DFT results

Formula  Case  Functional  Remark  Result
otherwise clean Si(001)-2×1  reaction Br* + H* → HBr(g) (recombinative desorption) at neighbouring atoms of two dimers in one row (Si-Br and Si-H), 2.36 nm² cell  RPBE//r2SCAN+rVV10  not checked against measurements; the reference surface relaxed to a lower form  overall reaction energy, products separated 2.07 eV
methylated amorphous SiO2 (a model of SiOCH), with 2.8 Si-CH3 and 1.4 OH per nm²  reaction MoF6 → MoF5* + F* (opening one of the surface's Si-O bonds), 1.45 nm² cell  optB88-vdW//r2SCAN+rVV10  not checked against measurements; one patch of a glass that a learned potential made; the slab may have a lower form  final-state energy with products adsorbed, relative to reactants at infinite separation -0.73 eV
dissociation of adsorbed CH3CNC into adsorbed CH2CNC and H on Ru(10-15)  -  r2SCAN+rVV10//rev-vdW-DF2  not checked against measurements  reaction energy for separately adsorbed reactants and products -0.17 eV
a-Si3N4 with 4.3 NH2/nm² and 4.3 NH/nm²  reaction [C2H3O2]* + Mo(NtBu)2(NMe2)2 → NMe2* + [C2H3O2]Mo(NtBu)2(NMe2) (Mo(NtBu)2(NMe2)2 = bis(tert-butylimido)bis(dimethylamido)molybdenum) at a full inhibitor layer of acetic acid (bound by AcOH + NH2* → C2H3O2* + NH3; 4.3 per nm²), 1.16 nm² cell  rev-vdW-DF2//r2SCAN+rVV10  not checked against measurements; its edge-sharing tetrahedra may be unusually reactive; one patch of a glass that a learned potential made; other bonds change too; the slab has a lower form  final-state energy with products adsorbed, relative to reactants at infinite separation 0.50 eV; overall reaction energy, separated reactants to separated products 1.25 eV
formation of Al(N(CH3)2)* and C2H5* from Al(N(CH3)2)(C2H5)* on the Al3Ta(110) surface terminated by aluminum  -  r2SCAN+rVV10//rev-vdW-DF2  this method puts whole depositions too far uphill  reaction energy for separately adsorbed reactants and products 0.96 eV
reaction Rh(acac)(cod)* + O* → Rh(cyclo[CH2CH2CHCHCH2CHCHCH])(acac)* + OH* on Rh(211)  acac: acetylacetonate, cod: 1,5-cyclooctadiene  RPBE//rev-vdW-DF2  this method puts whole depositions too far uphill  reaction energy for separately adsorbed reactants and products -1.24 eV
amorphous Al2O3 film surface with an areal OH density of 7.2/nm²  reaction O-H* + MoCl5 → O-MoCl4* + HCl at a full inhibitor layer of pyrrole (bound by pyrrole + OH* → C4H4N* + H2O; 2.7 per nm²), less one molecule per cell,, 1.11 nm² cell  r2SCAN+rVV10  not checked against measurements; one patch of a glass that a learned potential made; the separated products may be too high; the slab has a lower form  overall reaction energy, separated reactants to separated products -1.05 eV
dissociation of adsorbed ZnI2 into adsorbed ZnI and I on Mo(110)  -  optB88-vdW//rev-vdW-DF2  this method puts whole depositions too far uphill; a bond is so stretched that an adsorbate may be little more than its pieces  reaction energy for separately adsorbed reactants and products -0.41 eV
the reaction COOH* → CO2* + H* on Si-terminated C49-TiSi2(021) (axes a < c < b)  -  optB88-vdW//rev-vdW-DF2  not checked against measurements  reaction energy for separately adsorbed reactants and products -0.19 eV
bare TiN(100)  reaction Ru(tmm)(CO)3 → Ru(tmm)(CO)2* + CO* (Ru(tmm)(CO)3 = tricarbonyl(trimethylenemethane)ruthenium) at a full inhibitor layer of bis(dimethylamino)dimethylsilane (bound by SiMe2(NMe2)2 → SiC4H12N* + C2H6N*; 1.1 per nm²), 1.78 nm² cell  r2SCAN+rVV10  not checked against measurements  final-state energy with products adsorbed, relative to reactants at infinite separation 0.27 eV
reaction Al(CH3CH(CH2)CH3)3Br* → Al(CH3CH(CH2)CH3)2Br* + CH3CH(CH2)CH3* on Al-terminated γ-TiAl(110)  -  r2SCAN+rVV10//rev-vdW-DF2  this method puts whole depositions too far uphill; the slab's lower magnetic state isn't used  reaction energy for separately adsorbed reactants and products -0.37 eV
dissociation of adsorbed CCHCH2CCCHCHC into adsorbed CCHCHCCCH2CC and H on Ir(211)  -  rev-vdW-DF2  not checked against measurements  reaction energy for separately adsorbed reactants and products 0.15 eV
Langmuir–Hinshelwood reaction O* + H2O* → 2 OH* on Ni(111)  -  r2SCAN+rVV10//rev-vdW-DF2  not checked against measurements  reaction energy for separately adsorbed reactants and products -0.70 eV
clean (111) facet of Cu  reaction [C4H9O3P]H* + Ru(EtCp)2 → [C4H9O3P]Ru(EtCp)* + EtCpH (Ru(EtCp)2 = bis(ethylcyclopentadienyl)ruthenium) at a full inhibitor layer of butylphosphonic acid (bound by BuPO3H2 → PC4H10O3* + ½ H2; 5.4 per nm²), less one molecule per cell,, 1.48 nm² cell  optB88-vdW//r2SCAN+rVV10  not checked against measurements; the reference layer relaxed to a lower form  final-state energy with products adsorbed, relative to reactants at infinite separation 1.41 eV; overall reaction energy, separated reactants to separated products 2.54 eV
elementary step SiCl3F* + * → SiCl3* + F* on NbSi2(10-12) with Si termination  -  optB88-vdW//rev-vdW-DF2  not checked against measurements  reaction energy for separately adsorbed reactants and products -0.44 eV
reaction Me-amd* → CH3NC(CH3)NCH2* + H* on Al/Co-terminated CoAl(110)  Me-amd: N,N'-dimethylacetamidinate  RPBE//rev-vdW-DF2  not checked against measurements  reaction energy for separately adsorbed reactants and products 0.06 eV
amorphous Si2N2O (1.7 NH2/nm², 3.4 OH/nm², 3.4 NH/nm²)  reaction N-H* + AsH3 → N-AsH2* + H2, 1.18 nm² cell  HSE06-D3(BJ)//r2SCAN+rVV10  not checked against measurements; its edge-sharing tetrahedra may be unusually reactive; one patch of a glass that a learned potential made; the slab has a lower form  final-state energy with products adsorbed, relative to reactants at infinite separation 0.36 eV; overall reaction energy, separated reactants to separated products 0.39 eV; product desorption energy 0.03 eV
the reaction CH2* → CH* + H* on Si-terminated CoSi2(111)  -  RPBE//rev-vdW-DF2  not checked against measurements  reaction energy for separately adsorbed reactants and products 0.86 eV
reaction Ni(CH3NC(CH2)NCH3)(Me-amd)* → Ni(Me-amd)* + CH3NC(CH2)NCH3* on Si-terminated NiSi2(111)  Me-amd: N,N'-dimethylacetamidinate  RPBE//rev-vdW-DF2  this method puts whole depositions too far uphill  reaction energy for separately adsorbed reactants and products -1.20 eV
loss of one H atom from adsorbed HCHO to the Hf/N-terminated HfN(100) surface, leaving HCO* and H*  -  rev-vdW-DF2  not checked against measurements; the program warned about an electronic state  reaction energy for separately adsorbed reactants and products 0.58 eV
Al(CH3)2* + RhCl(CO)2* → Al(CH3)2Cl* + Rh(CO)2* on RhAl(110) (Al/Rh termination)  -  RPBE//rev-vdW-DF2  this method puts whole depositions too far uphill  reaction energy for separately adsorbed reactants and products -0.87 eV
the reaction Mo((CH3)3CN)2* → Mo(CH3C(CH2)(CH3)N)((CH3)3CN)* + H* on Mo/N-terminated β-Mo2N(001)  -  optB88-vdW//rev-vdW-DF2  this method puts whole depositions too far uphill; the program warned about an electronic state  reaction energy for separately adsorbed reactants and products 0.06 eV
the reaction Si3H8* → SiH3SiH2SiH2* + H* on Si-terminated tetragonal MoSi2(112) precovered with 12.1 O per nm²  1.24 nm² cell  rev-vdW-DF2  not checked against measurements; the surface itself rearranges; the layer has a lower arrangement that the search missed; may include a further rebuilding of the surface  reaction energy for separately adsorbed reactants and products -0.24 eV
the reaction AlCl2F* → AlClF* + Cl* on Al/Ni-terminated NiAl(110)  -  optB88-vdW//rev-vdW-DF2  this method puts whole depositions too far uphill  reaction energy for separately adsorbed reactants and products 0.34 eV